Calculated properties

With PET-OMAD-S+D3(BJ) (machine-learned potential), we obtain for YSc2N3 (space group P-3m1, #164) (+1.6% [1-100] uniaxial strain, lateral dimensions fixed) (remark: without LO-TO splitting) a highest zone-center phonon of 638 cm⁻¹.

With LDA, we obtain for YSi2VO8 (space group I-4m2) (on the lattice of InSi2VO8) a hole mass (harmonic mean over directions) of 2.091 m_e.

Calculations on RuFe3Sn4 (space group R3, #146) with PBEsol yield a volume of 16.0 Å³ per atom.

Calculations on LiTaO3 (space group Pm-3m) with PET-MAD-S 1.6 (machine-learned potential) yield a lowest optical phonon at the zone centre (negative if imaginary) of -231.1 cm⁻¹.

With Stillinger-Weber (force field), we obtain for ordered Cd0.8Zn0.2Te (space group R3m, #160) a volume of 32.7 Å³ per atom.

Calculations on a sheet of ordered WSe1.5Te0.5 (in-plane εxx = εyy = +3.2%) with LDA (remark: doubtful) yield an electron affinity of 3.89 eV.

With PBE, we obtain for ordered Al0.5Ga0.5N (space group R-3m, #166) (remark: doubtful) a hole mass (harmonic mean over directions) of 0.907 m_e.

Calculations on ordered Hg0.5Zn0.5S0.5Te0.5 (space group P3m1, #156) with PET-OMAD-S+D3(BJ) (machine-learned potential) yield a volume of 25.4 Å³ per atom.

With r2SCAN, we obtain for CoVCrO4 (space group Imma) a theoretical gap between filled and empty bands at the mesh's k-points, which can be wider than the band gap (0 if under 0.1 eV) of 0.00 eV.

Calculations on RbGa3 (space group I-4m2, #119) (+2.4% (100) biaxial strain) with PBE yield an energy relative to the unstrained cell of 4.576 meV/atom and a mean in-plane stress, positive in tension of 1.158 GPa.

With PBE, we obtain for PtPdNi2Si4 (space group Pm) a volume of 13.8 Å³ per atom.

With HSE06, we obtain for a sheet of SnSSe (in-plane εxx = εyy = +2%) (remark: doubtful) an ionization energy of 7.07 eV.

Calculations on ordered Mg0.75Zn0.25O (space group R-3m, #166) (+1% [11-20] uniaxial strain, lateral dimensions fixed) with MACE-MPA-0 (machine-learned potential) (remark: without LO-TO splitting) yield a highest zone-center phonon of 572 cm⁻¹.

With rev-vdW-DF2, we obtain for MnPS3 (manganese thiophosphate) (space group C2/m, #12) (-4.5% uniaxial deformation along [100]) a theoretical band gap of 0.87 eV. Experimentally, unstrained MnPS3 (monoclinic, C2/m) has a band gap of 3.0 eV.

Calculations on Fe2N3 (space group P-3m1, #164) with PBEsol yield a volume of 8.0 Å³ per atom.

Calculations on Nb3WMo3 (space group R3m) (+1% biaxial strain in the (0001) plane) with PBEsol yield a density of states within about 0.2 eV of the Fermi level of 0.819 states/eV per atom, an energy relative to the unstrained cell of 3.030 meV/atom and a mean in-plane stress, positive in tension of 3.171 GPa.

With PBE0, we obtain for ScYO3 (space group R3c) (-0.75% uniaxial strain along [0001]) a theoretical band gap of 6.90 eV. When ScYO3 (phase not stated) is measured, the band gap is 5.8 eV (film, co-sputtered on Ge).

With r2SCAN, we obtain for ordered CdS0.5Se0.5 (space group P-6m2, #187) (+2.4% biaxial (0001) strain at constant perpendicular cell length) a theoretical band gap of 0.56 eV.

Calculations on Mn3Zn2Ga (space group P4/mmm, #123) with PBE yield a formation energy of -0.02 eV per atom.

Calculations on ordered InP0.25As0.5Sb0.25 (space group Pm, #6) (+0.75% (001) biaxial strain) with PBEsol yield a volume of 29.3 Å³ per atom.

With SevenNet-l3i5 (machine-learned potential), we obtain for Zn2TiSiO6 (space group P4/mmm, #123) a lowest optical phonon at the zone centre (negative if imaginary) of -325.2 cm⁻¹.

With SevenNet-0 (machine-learned potential), we obtain for ScGaN2 (space group R-3m) a volume of 10.6 Å³ per atom.

With PBE0@PBE, we obtain for hexagonal yttrium monoaluminate (+3% (11-20) biaxial strain) a theoretical band gap of 5.77 eV.

With LDA, we obtain for ordered Ga0.5Al0.5As (space group P-4m2, #115) (-4.5% (001) biaxial strain) a theoretical band gap of 0.90 eV.

With vdW-DF-C09, we obtain for Zn5STe4 (space group R3m) a theoretical band gap of 0.68 eV.

Calculations on BaSrIn2O5 (space group Cc) with PBEsol+D3 yield an electron effective mass of 0.26 electron masses.

Calculations on ilmenite cadmium metastannate (space group R-3, #148) (+1% (10-10) biaxial strain) with PBEsol yield a lattice constant c of 15.14 Å, a density of 7.021 g/cm³, a mean distance to the nearest neighbour of 2.098 Å, a shortest distance from O to its first shell of neighbours of 2.062 Å, a longest distance from O to its first shell of neighbours of 2.245 Å and a strain normal to the (10-10) plane of -0.903 %. In the lab, unstrained CdSnO3 (ilmenite, R-3) shows a = 5.453, c = 14.96 Å (298 K). In the lab, unstrained CdSnO3 (perovskite type, Pnma) shows a density of 7.615 g/cm³ (X-ray cell volume).

Calculations on TiCrC2 (space group P4/mmm, #123) with SCAN (remark: not the ground state; doubtful: it includes the strain energy of another functional's geometry) yield a formation energy of -0.40 eV per atom.

Calculations on ZrN (space group P-6m2) (on the lattice of NbN) with optB88-vdW yield a density of states at the Fermi level of 0.736 states/eV per atom and a mean Fermi velocity of 3.362 10⁵ m/s.

Calculations on CaMgGe2Si2 (space group R3m, #160) (-4.5% uniaxial deformation along [1-100]) with PBE yield a density of states within about 0.2 eV of the Fermi level of 0.240 states/eV per atom and a uniaxial stress, positive in tension of -4.228 GPa.

Calculations on ordered W0.25Mo0.75Si2 (space group C2/m, #12) (-0.8% (001) biaxial strain) with SevenNet-l3i5 (machine-learned potential) yield a volume of 13.5 Å³ per atom.

With PBEsol, we obtain for ordered Hf0.4Zr0.2Ti0.4N (space group I4/mmm, #139) (-1.5% (001) biaxial strain) a strain normal to the (001) plane of 0.616 %.